DFT results

| Formula | Symmetry | Theory | V/N [Å^3/atom] |
|---|---|---|---|
| PtNiAl2 | Cm | PBEsol | 13.3 |